Calculated properties

DFT-r2SCAN run on NaRu2O4 (Pnma) finished: magnetic moment = 0.00 μB per atom
r2SCAN+rVV10 run on silver antimony selenide (0 1 0) surface (#62) (remark: perhaps lowered by a distortion) finished: surface energy = 0.36 J/m²
DFT-r2SCAN run on Al5Sb3Te3 (#8) finished: density = 4.34 g/cm³, energy above competing phases = 23 meV/atom, cohesive energy = 3.33 eV/atom
r2SCAN+U run on AlMoO3 (#11) finished: density = 4.76 g/cm³, energy above competing phases = 89 meV/atom